First-principles data

ωB97M-V//ωB97X-D3(BJ) predicts that gaseous SbH(OSiMe3) (name: hydrido(trimethylsiloxo)antimony) (remark: not checked against measurements) has an adiabatic electron affinity of 1.36 eV. ωB97M-V//ωB97X-D3(BJ) gives gaseous In(allyl)Me2 (name: (allyl)dimethylindium) (remark: not checked against measurements) an adiabatic electron affinity of 0.46 eV and an anion vertical detachment energy of 1.18 eV. PBE0-D3(BJ)//ωB97X-D3(BJ) predicts that gaseous P(NH2)(OtBu)2 (name: aminobis(tert-butoxy)phosphine) (remark: not checked against measurements; the ion is at best metastable) has an adiabatic electron affinity (the anion is in loosely held pieces) of -0.13 eV and an anion vertical detachment energy (the anion is in loosely held pieces) of 2.54 eV. PBE0-D3(BJ)//ωB97X-D3(BJ) predicts that gaseous Ni(CO) (name: carbonylnickel) has an adiabatic electron affinity of 0.62 eV. PBE0-D3(BJ)//ωB97X-D3(BJ) gives gaseous Sn(OH)(iPr-amd) (name: (N,N'-diisopropylacetamidinato)(hydroxo)tin) (remark: not checked against measurements; the ion is at best metastable; a dipole-bound anion wouldn't show in this basis) an adiabatic electron affinity of 0.00 eV. ωB97M-V//ωB97X-D3(BJ) gives gaseous Sc(OEt)2 (name: diethoxoscandium) (remark: not checked against measurements) an adiabatic electron affinity of 0.67 eV. ωB97M-V//ωB97X-D3(BJ) predicts that gaseous Nb(iPr)Cl3 (name: trichloro(isopropyl)niobium) (remark: not checked against measurements) has an adiabatic electron affinity of 2.10 eV. ωB97M-V//ωB97X-D3(BJ) predicts that gaseous ScCp(SiH3) (name: (cyclopentadienyl)(silyl)scandium) (remark: not checked against measurements; a ground state's spin is unsure) has an adiabatic electron affinity of 0.57 eV. ωB97M-V//ωB97X-D3(BJ) gives gaseous Ir(vtms)(CO) (name: carbonyl(vinyltrimethylsilane)iridium) (remark: not checked against measurements) an adiabatic electron affinity of 1.64 eV. CCSD(T)//ωB97X-D3(BJ) gives gaseous AuCl2 (name: gold dichloride) an adiabatic electron affinity of 4.57 eV. B2GP-PLYP-D3(BJ)//ωB97X-D3(BJ) predicts that gaseous WI6 (name: tungsten hexaiodide) (remark: not checked against measurements; the neutral has a lower form; this method's vertical and adiabatic electronic energies are in an impossible order, so at least one is poor) has an adiabatic electron affinity of 3.78 eV. PBE0-D3(BJ)//ωB97X-D3(BJ) gives gaseous MoCl5(NHtBu) (name: (tert-butylamido)pentachloromolybdenum) (remark: not checked against measurements; the neutral has a lower form; this method's vertical and adiabatic electronic energies are in an impossible order, so at least one is poor) an adiabatic electron affinity (the anion is in loosely held pieces) of 4.91 eV. ωB97M-V//ωB97X-D3(BJ) predicts that gaseous NbF4(SMe2) (name: (dimethyl sulfide)tetrafluoroniobium) (remark: not checked against measurements) has an adiabatic electron affinity (the anion is in loosely held pieces) of 1.13 eV. ωB97M-V//ωB97X-D3(BJ) predicts that gaseous CrO(OEt)2 (name: diethoxooxochromium) (remark: not checked against measurements) has an adiabatic electron affinity of 1.77 eV. B2GP-PLYP-D3(BJ)//ωB97X-D3(BJ) predicts that gaseous Cr(CO)5(OH2) (name: aquapentacarbonylchromium) (remark: not checked against measurements; spin-contaminated) has an adiabatic electron affinity (the anion is in loosely held pieces) of 1.17 eV and an anion vertical detachment energy (the anion is in loosely held pieces) of 2.32 eV. ωB97M-V//ωB97X-D3(BJ) gives gaseous Mn(CO)(NCMe) (name: (acetonitrile)(carbonyl)manganese) (remark: not checked against measurements; spin-contaminated) an adiabatic electron affinity of 0.75 eV.